First-principles data

At the r²SCAN+rVV10 level, Pm-3m NbIr3(100) on F-43m ZnTe(100) shows a d$_{min}$ (film–substrate) of 2.51 angstrom and a potential step due to the interface dipole of -0.839 eV.
At the r²SCAN+rVV10 level, a film of ScRh$_3$(111) on CaS(100), coincidence cell 2 shows a d$_{min}$ (film–substrate) of 2.47 angstrom and a potential step due to the interface dipole of 1.79 eV.